Computed values

We ran ωB97X-D3(BJ) on the transition state for WCl₅ + Si(CH₃)(OSiH₃)₃ → W(CH₃)Cl₄ + SiCl(OSiH₃)₃ in the gas phase (doublet path; second reactant: a molecular model of a methyl; surface modeled: a low-k organosilicate) and found that its magnitude of the imaginary frequency is 113 cm-1, its total Hirshfeld charge on the first reactant's atoms is -0.15 e and its net spin population on the first reactant's atoms is 0.99. When the transition state of the gas-phase oxidative addition Ru(C2H5)Cp(CO) + Si2H6 → Ru(C2H5)(SiH3)2Cp(CO) (singlet path) is calculated with ωB97X-D3(BJ), the magnitude of the imaginary frequency is 500 cm-1 and the total Hirshfeld charge on the first reactant's atoms is 0.08 e. When the transition state of the gas-phase reaction CoCp(CO) + Si(OH)2(OSiH3)2 → CoH(OSi(OH)(OSiH3)2)Cp(CO) (triplet path; second reactant: a molecular model of a geminal silanol; surface modeled: silica) is calculated with ωB97X-D3(BJ), the magnitude of the imaginary frequency is 802 cm-1, the total Hirshfeld charge on the first reactant's atoms is 0.25 e and the net spin population on the first reactant's atoms is 2.01. We ran ωB97X-D3(BJ) on the transition state of the gas-phase protolysis Rh(C2H4)2Cp + N2H4 → Rh(NH2NH)(C2H4)2 + CpH (singlet path) and found that its magnitude of the imaginary frequency is 803 cm-1 and its total Hirshfeld charge on the first reactant's atoms is 0.04 e. When the transition state of the gas-phase ligand exchange MoF6 + SiH3N(CH3)2 → Mo(N(CH3)2)F5 + SiH3F (on the singlet surface) is calculated with ωB97X-D3(BJ), the magnitude of the imaginary frequency is 138 cm-1 and the total Hirshfeld charge on the first reactant's atoms is -0.06 e. When the transition state of the gas-phase reaction Si(CH3)3(N(CH3)2) + cyclo[OSiH2OSiH2OSiH2] → Si(CH3)3(OSiH2OSiH2OSiH2N(CH3)2) (singlet path; second reactant: a molecular model of a siloxane ring of three Si; surface modeled: silica) is calculated with ωB97X-D3(BJ), the magnitude of the imaginary frequency is 126 cm-1 and the total Hirshfeld charge on the first reactant's atoms is 0.19 e. When the gas-phase IrH(CO)₃ + H₂O → IrH₂(OH)(CO)₃ oxidative addition transition state (on the singlet surface) is calculated with ωB97X-D3(BJ), the magnitude of the imaginary frequency is 1401 cm-1 and the total Hirshfeld charge on the first reactant's atoms is 0.10 e. We ran ωB97X-D3(BJ) on the gas-phase RhCl(CO)₂ + CH₃OH → RhH(CH₃O)Cl(CO)₂ oxidative addition transition state (on the singlet surface) and found that its magnitude of the imaginary frequency is 1003 cm-1 and its total Hirshfeld charge on the first reactant's atoms is 0.16 e. We ran ωB97X-D3(BJ) on the SiH(CH₃)₃ + N₂H₄ → Si(CH₃)₃(NHNH₂) + H₂ TS (protolysis, gas phase) (on the singlet surface) and found that its magnitude of the imaginary frequency is 1062 cm-1, its Si-H distance (additional bond between the two reactants) is 2.04 Å, its Si-H Mayer bond order (additional bond between the two reactants) is 0.17 and its total Hirshfeld charge on the first reactant's atoms is -0.18 e. When the transition state for HCl + SiH(OSiH₃)₃ → H₂ + SiCl(OSiH₃)₃ in the gas phase (singlet path; second reactant: a molecular model of a hydride; surface modeled: silica) is calculated with ωB97X-D3(BJ), the magnitude of the imaginary frequency is 589 cm-1, the H-Si distance (additional bond between the two reactants) is 1.81 Å, the H-Si Mayer bond order (additional bond between the two reactants) is 0.23 and the total Hirshfeld charge on the first reactant's atoms is -0.16 e. We ran ωB97X-D3(BJ) on the transition state of the gas-phase ligand exchange Ir(acac)(CO)2 + SiH2I2 → IrI(CO)2 + SiH2IOC(CH3)(CHC(CH3)(O)) (singlet path, step 2 of 2; acac: acetylacetonate) and found that its magnitude of the imaginary frequency is 117 cm-1 and its total Hirshfeld charge on the first reactant's atoms is 0.09 e. We ran ωB97X-D3(BJ) on the transition state of the gas-phase ligand exchange TiI4 + Si2H6 → TiHI3 + SiH3SiH2I (singlet path) and found that its magnitude of the imaginary frequency is 201 cm-1, its Ti-Si distance (additional bond between the two reactants) is 2.63 Å, its Ti-Si Mayer bond order (additional bond between the two reactants) is 0.45, its Ti-H distance (additional bond between the two reactants) is 2.03 Å, its Ti-H Mayer bond order (additional bond between the two reactants) is 0.23 and its total Hirshfeld charge on the first reactant's atoms is -0.06 e. When the transition state of the gas-phase abstraction Ni(EtCp)2 + H → Ni(cyclo[C(CHCH3)CHCHCHCH])(EtCp) + H2 (doublet PES) is calculated with ωB97X-D3(BJ), the magnitude of the imaginary frequency is 1258 cm-1, the Ni-H distance (additional bond between the two reactants) is 1.47 Å, the Ni-H Mayer bond order (additional bond between the two reactants) is 0.71, the total Hirshfeld charge on the first reactant's atoms is 0.02 e and the net spin population on the first reactant's atoms is 1.00. When the gas-phase ligand-exchange TS for TaBr₅ + SiH₂Cl₂ → TaBr₄Cl + SiH₂BrCl (on the singlet surface) is calculated with ωB97X-D3(BJ), the magnitude of the imaginary frequency is 142 cm-1 and the total Hirshfeld charge on the first reactant's atoms is 0.02 e. We ran ωB97X-D3(BJ) on the transition state of the gas-phase protolysis Ru(EtCp)(dmpd) + N2H4 → Ru(NH2NH)(EtCp) + Hdmpd (singlet path; Hdmpd: 2,4-dimethyl-1,3-pentadiene, dmpd: 2,4-dimethylpentadienyl) and found that its magnitude of the imaginary frequency is 1087 cm-1 and its total Hirshfeld charge on the first reactant's atoms is 0.07 e. We ran ωB97X-D3(BJ) on the transition state of the gas-phase oxidative addition CoCp(CO) + H2O → CoHCp(OH)(CO) (triplet path) and found that its magnitude of the imaginary frequency is 850 cm-1, its total Hirshfeld charge on the first reactant's atoms is 0.17 e and its net spin population on the first reactant's atoms is 1.99. We ran ωB97X-D3(BJ) on the transition state for HfCl₄ + Si(CH₃)(OSiH₃)₃ → Hf(CH₃)Cl₃ + SiCl(OSiH₃)₃ in the gas phase (singlet path; second reactant: a molecular model of a methyl; surface modeled: a low-k organosilicate) (remark: another of the model's groups binds in the highest saddle, which may lie too low) and found that its magnitude of the imaginary frequency is 144 cm-1, its Hf-Si distance (additional bond between the two reactants) is 2.93 Å, its Hf-Si Mayer bond order (additional bond between the two reactants) is 0.12, its Hf-O distance (additional bond between the two reactants) is 2.25 Å, its Hf-O Mayer bond order (additional bond between the two reactants) is 0.35 and its total Hirshfeld charge on the first reactant's atoms is -0.03 e. We ran ωB97X-D3(BJ) on the TS of the silylation MoF₆(g) + Si₂H₆(g) → Mo(SiH₃)F₅(g) + SiH₃F(g) (on the singlet surface) and found that its magnitude of the imaginary frequency is 250 cm-1, its Mo-Si distance (additional bond between the two reactants) is 3.03 Å, its Mo-Si Mayer bond order (additional bond between the two reactants) is 0.35 and its total Hirshfeld charge on the first reactant's atoms is -0.09 e. We ran ωB97X-D3(BJ) on TS(MoCl₄ + H → MoCl₃ + HCl, gas-phase abstraction) (quartet path) and found that its magnitude of the imaginary frequency is 365 cm-1, its Mo-H distance (additional bond between the two reactants) is 1.86 Å, its Mo-H Mayer bond order (additional bond between the two reactants) is 0.44, its total Hirshfeld charge on the first reactant's atoms is -0.06 e and its net spin population on the first reactant's atoms is 2.77. We ran ωB97X-D3(BJ) on the transition state of the gas-phase reaction Hf(CH3O)3Cp + Si(NH2)4 → Hf(CH3O)2(NH2)Cp + Si(NH2)3(OCH3) (singlet path, step 1 of 2; second reactant: a molecular model of an amino group; surface modeled: silicon nitride) (remark: another of the model's groups binds in the highest saddle, which may lie too low) and found that its magnitude of the imaginary frequency is 261 cm-1, its Hf-N distance (additional bond between the two reactants) is 2.40 Å, its Hf-N Mayer bond order (additional bond between the two reactants) is 0.40 and its total Hirshfeld charge on the first reactant's atoms is -0.11 e. We ran ωB97X-D3(BJ) on the gas-phase SiHCl₃ + NH₂ → SiCl₃ + NH₃ abstraction transition state (doublet PES) and found that its magnitude of the imaginary frequency is 1003 cm-1, its Si-N distance (additional bond between the two reactants) is 2.99 Å, its Si-N Mayer bond order (additional bond between the two reactants) is 0.14, its total Hirshfeld charge on the first reactant's atoms is 0.01 e and its net spin population on the first reactant's atoms is 0.31. When the transition state of the gas-phase abstraction Ni(acac)2 + Cl → Ni(CH3C(O)CHC(CH2)O)(acac) + HCl (quartet path; acac: acetylacetonate) is calculated with ωB97X-D3(BJ), the magnitude of the imaginary frequency is 1008 cm-1, the C-Cl distance (additional bond between the two reactants) is 2.83 Å, the C-Cl Mayer bond order (additional bond between the two reactants) is 0.12, the total Hirshfeld charge on the first reactant's atoms is 0.19 e and the net spin population on the first reactant's atoms is 2.56. When the transition state of the gas-phase reaction HN(CH3)2 + Si(NH2)(OSiH3)3 → NH3 + Si(OSiH3)3(N(CH3)2) (singlet path; second reactant: a molecular model of an amino group on oxide; surface modeled: silicon oxynitride) is calculated with ωB97X-D3(BJ), the magnitude of the imaginary frequency is 1386 cm-1 and the total Hirshfeld charge on the first reactant's atoms is 0.21 e. We ran ωB97X-D3(BJ) on the protolysis transition state (WCl₅ + HN(CH₃)₂ → W(N(CH₃)₂)Cl₄ + HCl, gas phase) (doublet PES) and found that its magnitude of the imaginary frequency is 661 cm-1, its total Hirshfeld charge on the first reactant's atoms is -0.13 e and its net spin population on the first reactant's atoms is 1.00. When the transition state of the gas-phase reaction MoOCl4 + SiCl(OSiH3)3 → Mo(OSi(OSiH3)3)Cl5 (singlet path; second reactant: a molecular model of a chloride; surface modeled: silica) is calculated with ωB97X-D3(BJ), the magnitude of the imaginary frequency is 129 cm-1 and the total Hirshfeld charge on the first reactant's atoms is 0.06 e. When the TS of the silylation Al(CH₃)₂Cl(g) + SiHCl₃(g) → Al(SiCl₃)(CH₃)Cl(g) + CH₄(g) (on the singlet surface) is calculated with ωB97X-D3(BJ), the magnitude of the imaginary frequency is 1357 cm-1, the Al-H distance (additional bond between the two reactants) is 1.66 Å, the Al-H Mayer bond order (additional bond between the two reactants) is 0.29 and the total Hirshfeld charge on the first reactant's atoms is 0.04 e. We ran ωB97X-D3(BJ) on the transition state for gas-phase addition of H₂O to MoOCl₄ to form Mo(OH)₂Cl₄ (on the singlet surface) and found that its magnitude of the imaginary frequency is 1360 cm-1 and its total Hirshfeld charge on the first reactant's atoms is -0.05 e. When the transition state for SiCl(CH₃)₃ + Si(O)(OSiH₃)₃ → SiCl(CH₂)(CH₃)₂ + Si(OH)(OSiH₃)₃ in the gas phase (doublet path; second reactant: a molecular model of a non-bridging oxygen, which is an Si-O radical; surface modeled: silica) is calculated with ωB97X-D3(BJ), the magnitude of the imaginary frequency is 563 cm-1, the total Hirshfeld charge on the first reactant's atoms is 0.19 e and the net spin population on the first reactant's atoms is 0.33. We ran ωB97X-D3(BJ) on the TS of the silylation InF₃(g) + SiH₄(g) → In(SiH₃)F₂(g) + HF(g) (on the singlet surface) and found that its magnitude of the imaginary frequency is 1272 cm-1, its In-H distance (additional bond between the two reactants) is 2.00 Å, its In-H Mayer bond order (additional bond between the two reactants) is 0.14 and its total Hirshfeld charge on the first reactant's atoms is -0.14 e. When the gas-phase RhH(CO)₄ + CH₃ → Rh(CO)₄ + CH₄ abstraction transition state (doublet PES) is calculated with ωB97X-D3(BJ), the magnitude of the imaginary frequency is 123 cm-1, the total Hirshfeld charge on the first reactant's atoms is -0.03 e and the net spin population on the first reactant's atoms is 0.14. We ran ωB97X-D3(BJ) on the transition state of the gas-phase oxidative addition Ir(EtCp) + HI → IrH(EtCp)I (via the spin-triplet route) and found that its magnitude of the imaginary frequency is 795 cm-1, its total Hirshfeld charge on the first reactant's atoms is -0.19 e and its net spin population on the first reactant's atoms is 1.79. When the transition state of the gas-phase oxidative addition WCp2 + SiH2Cl2 → WH(SiHCl2)Cp2 (via the spin-triplet route) is calculated with ωB97X-D3(BJ), the magnitude of the imaginary frequency is 284 cm-1, the C-Si distance (additional bond between the two reactants) is 2.83 Å, the C-Si Mayer bond order (additional bond between the two reactants) is 0.13, the total Hirshfeld charge on the first reactant's atoms is 0.38 e and the net spin population on the first reactant's atoms is 1.79.